Computed values

1. indium zinc oxide (amorphous, 5 In per 1 Zn), In atom (bonded to 6 O; 3.12 Å from the defect) at an O vacancy (charge 0; the missing O was bonded to 1 In and 2 Zn; nearest metals Zn at 1.6 Å, Zn at 1.6 Å, In at 1.8 Å, In at 3.1 Å and In at 3.6 Å): HSE06 on r2SCAN geometries (remark: such values missed their lab check, which had only other elements; a learned potential made the glass) ¹¹⁵In C_Q -275 MHz